{"formula": "Cs2SrSnCl6", "sg": "Fm-3m", "xc": "PET-MAD-S 1.6 (machine-learned potential)", "formation enthalpy [eV/atom]": -2.13}
{"formula": "rock-salt CaO", "sg": "Fm-3m", "case": "+2% biaxial strain in the (110) plane", "xc": "GGA-PBEsol", "min. optical phonon freq. at Γ (imag. as negative) [cm-1]": 227.3}
{"formula": "LiSn2I5", "sg": "C2", "xc": "DFT-LDA", "m_h* (harmonic average over directions) [mₑ]": 0.257, "G_Hill [GPa]": 9.94, "E_Hill [GPa]": 25.77, "Hill-averaged Poisson ratio": 0.296, "speed of sound (longitudinal, polycrystalline) [km/s]": 2.565}
{"formula": "NaLi2LaP2", "sg": "P-3m1", "xc": "sX-LDA", "calculated E_gap [eV]": 0.79}
{"formula": "Fr4Na4Te3Se", "sg": "I4mm", "case": "uniaxial strain ∥ [110]: +3%", "xc": "HSE", "calculated lowest direct band-gap energy E_dir [eV]": 2.450, "energy relative to the unstrained structure [meV atom⁻¹]": 2.339, "σ (uniaxial, tension positive) [GPa]": 0.637}
{"formula": "Rb2TeO3", "sg": "P321", "case": "under biaxial strain of -1.5% in the (0001) plane", "xc": "GGA-PBEsol", "energy relative to the unstrained structure [meV atom⁻¹]": 1.849, "average of the two in-plane principal stresses (tension taken as positive) [GPa]": -0.889}
{"formula": "Ti2GeN", "sg": "R-3m", "xc": "GGA-PBEsol", "c33 [GPa]": 296.5, "c44 [GPa]": 42.31, "direction-averaged Drude plasma frequency [eV]": 5.300, "Drude ħω_p (ab-plane component) [eV]": 5.747, "ħω_p,c [eV]": 4.268, "orientationally averaged ρλ figure of merit [10⁻¹⁶ Ω m²]": 9.932}
{"formula": "Li6BiSb", "sg": "P4/mmm", "case": "1 + 1 superlattice", "xc": "GGA-PBEsol", "volume per atom [Å³/atom]": 17.7}
{"formula": "Ga2AlAsSe2S", "sg": "Cm", "xc": "DFT-LDA", "m_h* (harmonic average over directions) [mₑ]": 0.617, "maximum zone-centre phonon frequency ω_max of the modelled cell [cm-1]": 493.1, "energy of mixing ΔE_mix (reference states: Ga2AlAsSe3 and Ga2AlAsS3, both in space group Cm) [meV atom⁻¹]": -8.351}
{"formula": "Sc3AlN4", "sg": "I4/mmm", "case": "-1% biaxial strain in the (001) plane", "xc": "PBEsol on HSE06 bands+SOC", "μ_n (directional avg., T = 300 K) [cm² V⁻¹ s⁻¹]": 267.1, "average in-plane electron mobility at 300 K (strain plane) [cm² V⁻¹ s⁻¹]": 279.7, "cross-plane electron mobility (normal to the strained plane, 300 K) [cm² V⁻¹ s⁻¹]": 241.9, "isotropically averaged hole mobility (T = 300 K) [cm² V⁻¹ s⁻¹]": 173.8, "300 K average hole mobility in the plane of the applied strain [cm² V⁻¹ s⁻¹]": 198.3, "hole mobility μ_h normal to the plane of strain at 300 K [cm² V⁻¹ s⁻¹]": 124.9}
{"formula": "Sc2Pd3Pt", "sg": "R-3m", "xc": "r²SCAN", "min. optical phonon freq. at Γ (imag. as negative) [cm-1]": -71.32}
{"formula": "HP3-SiS2", "xc": "PET-OMAD-S+D3(BJ) (machine-learned potential)", "orientation-averaged phonon thermal conductivity at 300 K [W m-1 K-1]": 9.195, "κ_L perpendicular to c at 300 K [W m-1 K-1]": 7.969, "lattice thermal conductivity in the c direction at 300 K [W m-1 K-1]": 11.65, "directionally averaged lattice thermal conductivity at 300 K without isotope scattering [W m-1 K-1]": 9.343}
{"formula": "Mg3CdO4", "sg": "P-6m2", "xc": "HSE", "formation enthalpy [eV/atom]": -2.27}
{"formula": "WMo2Se2Te4", "sg": "P3m1", "case": "+2% biaxial (0001) strain at constant perpendicular cell length", "xc": "HISS", "calculated lowest direct band-gap energy E_dir [eV]": 0.605}
{"formula": "Ga2Te3", "sg": "P21/m", "experiment": "Ga2Te3 (α, F-43m): formation enthalpy = -239 kJ/mol", "xc": "rev-vdW-DF2", "remark": "doubtful: it includes the strain energy of another functional's geometry", "formation enthalpy [eV/atom]": -0.20}
{"formula": "TlCdBiCl6", "sg": "P312", "xc": "HSE", "remark": "without LO-TO splitting", "highest-frequency Γ mode without LO–TO splitting [cm-1]": 248}
{"formula": "KLi2SbSe2S2", "sg": "Fmm2", "xc": "mBEEF", "formation enthalpy [eV/atom]": -0.98}
{"formula": "ZrTiAg", "sg": "I4mm", "xc": "HSE", "remark": "without LO-TO splitting", "highest-frequency Γ mode without LO–TO splitting [cm-1]": 259}
{"formula": "SnGe2Si5", "sg": "Pmm2", "case": "-2.4% biaxial strain in the (100) plane", "xc": "GFN1-xTB (tight binding)", "min. optical phonon freq. at Γ (imag. as negative) [cm-1]": 40.60}
{"formula": "Hf3Sn2SSe9", "sg": "P3m1", "xc": "r2SCAN+rVV10", "volume per atom [Å³/atom]": 25.4}
{"formula": "HfIrSi2", "sg": "Pmn21", "xc": "GGA-PBEsol", "electron-phonon resistivity at 300 K [micro-ohm cm]": 80.5}
{"formula": "BeZnSe2", "sg": "P-4m2", "case": "uniaxial strain ∥ [001]: -2%", "xc": "GGA-PBEsol", "calculated E_gap [eV]": 2.43}
{"formula": "Y2AsTe", "sg": "R-3m", "xc": "GGA-PBEsol", "electronic density of states near the Fermi level (within about 0.2 eV) [states/eV per atom]": 0.369, "mean carrier speed at the Fermi energy [10⁵ m/s]": 6.294, "G_Hill [GPa]": 45.34, "E_Hill [GPa]": 113.0, "c11 [GPa]": 132.8, "c12 [GPa]": 36.81}
{"formula": "Mg4Mn4Si3Ge", "sg": "I4mm", "xc": "r²SCAN", "remark": "not the ground state; doubtful: the cells may be in different spin or electronic states, so their differences needn't come from the stated change", "lattice parameter a [Å]": 5.449, "length of lattice vector c [Å]": 12.88, "mass per unit volume [g/cm³]": 4.113, "average nearest-neighbor distance ⟨d_NN⟩ [Å]": 2.547, "minimum distance from Mg to its nearest neighbors [Å]": 2.730, "distance from Mg to its farthest first-shell neighbor [Å]": 2.916}